Computed values

IrGe4 (space group C2/c, No. 15), V_Ir^0, 30-atom simulation cell by r2SCAN meta-GGA (remark: doubtful: the cells may differ in a second way, such as a distortion that only some of them made, so their differences needn't come from the stated change) -> density of states within about 0.4 eV of the Fermi energy 0.282 states/eV per atom
YFeC (space group P4_2/mmc, No. 131) by DFT (PBEsol) -> density of states within about 0.4 eV of the Fermi energy 0.765 states/eV per atom, near-EF spin polarization -32.92 %, largest atomic spin magnetic moment 1.218 μ_B
Hf2CrSi2 (space group P4/mbm, No. 127), O_i^0, 30-atom simulation cell by DFT (PBEsol) -> density of states within about 0.4 eV of the Fermi energy 0.562 states/eV per atom, near-EF spin polarization -0.09 %, total magnetic moment per cell 3.163 μ_B, largest atomic spin magnetic moment 1.141 μ_B
TaMoSe2Te2 (space group P3m1, No. 156) by rVV10 -> density of states within about 0.4 eV of the Fermi energy 0.498 states/eV per atom, near-EF spin polarization -1.39 %
half-Heusler HoPtSb, V_Sb^0, 24-atom simulation cell by DFT (PBEsol) -> density of states within about 0.4 eV of the Fermi energy 1.750 states/eV per atom, near-EF spin polarization -85.60 %, total magnetic moment per cell 30.07 μ_B, largest atomic spin magnetic moment 3.703 μ_B
Ag2CuAlSn (space group Fmm2) by DFT-LDA -> density of states within about 0.4 eV of the Fermi energy 0.382 states/eV per atom
FePt2Ni5 (space group Cmmm), neutral Fe vacancy, 32-atom cell by r2SCAN meta-GGA -> density of states within about 0.4 eV of the Fermi energy 0.946 states/eV per atom, near-EF spin polarization -65.30 %, total magnetic moment per cell 28.12 μ_B, largest atomic spin magnetic moment 3.243 μ_B
Ti2AlN (space group P6_3/mmc, No. 194), Pt_Al, 25% Pt substitution by r2SCAN+SOC -> density of states within about 0.4 eV of the Fermi energy 0.457 states/eV per atom
Zr3Ag (space group Pm-3n, No. 223) by DFT-LDA -> density of states within about 0.4 eV of the Fermi energy 1.098 states/eV per atom
Ta2Mo9 (space group P-1, No. 2), Nb_Ta, site fraction 1/6 by DFT (PBEsol) -> density of states within about 0.4 eV of the Fermi energy 0.514 states/eV per atom
Ti2GaGe3 (space group Amm2, No. 38), V_Ga^0, 54-atom simulation cell by r2SCAN+SOC -> density of states within about 0.4 eV of the Fermi energy 0.376 states/eV per atom
Rh4Ge3Si (space group Pm, No. 6), Pb_Ge (site 3 of 3), site fraction 1/12 by N12 -> density of states within about 0.4 eV of the Fermi energy 0.456 states/eV per atom
Ba2SrRuO6 (space group R-3, No. 148) by HSE06 hybrid DFT (remark: not the ground state) -> density of states within about 0.4 eV of the Fermi energy 0.015 states/eV per atom, largest atomic spin magnetic moment 1.208 μ_B
CaAuAlGe (space group R3m, No. 160) by r2SCAN meta-GGA -> density of states within about 0.4 eV of the Fermi energy 0.264 states/eV per atom
CuF3 (copper trifluoride) (space group Im-3, No. 204) by DFT (PBEsol) -> density of states within about 0.4 eV of the Fermi energy 0.440 states/eV per atom
PtNi3 (space group P63/mmc) by r2SCAN meta-GGA -> density of states within about 0.4 eV of the Fermi energy 1.137 states/eV per atom, near-EF spin polarization -72.13 %, largest atomic spin magnetic moment 0.869 μ_B